First-principles data

With r2SCAN+rVV10, we obtain for a (001)-oriented surface of magnesium cadmium telluride MgCd4Te5 (space group I-4m2) (terminated by half a layer of Cd over Te and Mg, from the bulk band edges) an electron affinity of 4.06 eV. With HSE06, we obtain for diffusion of interstitial Mg in SiGe (space group F-43m) (ordered zinc-blende, charge state +2) a migration barrier (in all three dimensions) of 0.94 eV. Calculations on a configurationally random alloy of Ni(Ta0.25Sb0.75)2O6 (space group P4_2/mnm) with r2SCAN+U yield a formation energy of -1.91 eV/atom. Calculations on a self-trapped hole in Pr2MoB2O9 (space group P-1) with r2SCAN yield a trapping energy of 0.88 eV, a level above valence band of 2.09 eV and a distortion energy of 1.21 eV. Calculations on a pair made of Ga at the Al position and Si at the Al position in sapphire (Al2O3) with r2SCAN (remark: some electrons of Ga_Al–Si_Al(-3) may be the host's own) yield a transition level above valence band (-1/-3) of 6.58 eV. Calculations on a pair made of Al at the Zn position and N at the Te position in zinc telluride ZnTe with HSE06 yield a binding energy (positive if they attract) (Fermi level at the valence band's top) of 0.89 eV, a binding energy (positive if they attract) (Fermi level at mid-gap) of 0.89 eV, a binding energy (positive if they attract) (Fermi level at the conduction band's bottom) of 0.89 eV and a binding energy (positive if they attract) (between neutral defects) of 3.13 eV. With r2SCAN with HSE06 band edges, we obtain for a F-site vacancy in hexagonal RbMgF3 (space group P6_3/mmc) (site multiplicity 6, Wyckoff letter h, frac. coords 0.52 0.04 0.25) (remark: further charges may be stable) a unpaired electrons (charge +1) of 0.00, a unpaired electrons (charge 0) of 1 and a unpaired electrons (charge -1) of 0.00. Calculations on Al on Hf's site next to Lu on Hf's site in monoclinic HfO2 (space group P21/c) with HSE06 (remark: the host may rearrange around Al_Hf–Lu_Hf(+1); a lower state of Al_Hf–Lu_Hf(+1) may be missing; the host may rearrange around Al_Hf(+1)) yield a binding energy (positive if they attract) (Al_Hf(+1) + Lu_Hf(0) → Al_Hf–Lu_Hf(+1)) of 1.71 eV. With r2SCAN, we obtain for GaP2O6F(110) (space group C2/c) (terminated by O over PO, from the bulk band edges) an ionization potential of 10.56 eV. Calculations on Sr3(BO3)P(11-24) (space group P6_3/mmc) (terminated by O over Sr, from the bulk band edges) with r2SCAN yield an electron affinity of -0.33 eV. With r2SCAN, we obtain for layered LiRhO2(0001) (terminated by half a layer of Li over O) an outer atoms move out from slab middle (Li) of -0.45 Å. With r2SCAN+rVV10 with HSE06 band edges, we obtain for F at the S position in mercury cadmium sulfide HgCd2S3 (space group Cc) (position 4a, x/a = 0.37, y/b = 0.42, z/c = 0.12) a transition level above valence band (+1/-1) of 1.38 eV and a transition level below conduction band (+1/-1) of 0.14 eV. Calculations on a S-site vacancy in orpiment (As2S3) (Wyckoff 4e, x = 0.39, y = 0.62, z = 0.9) with r2SCAN+rVV10 with HSE06 band edges (remark: further charges may be stable) yield a transition level above valence band (+2/0) of 0.45 eV, a transition level below conduction band (+2/0) of 2.27 eV, a transition level above valence band (0/-2) of 2.23 eV and a transition level below conduction band (0/-2) of 0.50 eV. Calculations on a P-site vacancy in TlSbP2S6 (space group P2_1) (position 2a, x/a = 0.19, y/b = 0.29, z/c = 0.33) with r2SCAN+rVV10 with HSE06 band edges (remark: further charges may be stable; From another starting structure this defect rearranged the whole cell, so a lower form exists, its energies are upper limits, and its levels may be wrong) yield a transition level above valence band (+1/-1) of 1.07 eV, a transition level below conduction band (+1/-1) of 1.56 eV, a transition level above valence band (-1/-3) of 1.53 eV and a transition level below conduction band (-1/-3) of 1.10 eV. Calculations on a pair made of a substitutional Ge atom and a substitutional O atom in C (space group Fd-3m) with HSE06 yield a net spin moment (charge +2) of 0 μB, a net spin moment (charge +1) of 1 μB, a net spin moment (charge 0) of 0 μB, a net spin moment (charge -1) of 1 μB and a net spin moment (charge -2) of 0 μB. With r2SCAN, we obtain for a (001)-oriented surface of strontium calcium iridium oxide Sr3CaIr2O9 (space group P2_1/c) (terminated by O over O and Sr2Ca2 and, on the other side, terminated by O over O, O, O and Sr2Ir2) a mean surface energy of 1.46 J/m² and a mean tensile surface stress averaged over directions of 0.2 N/m.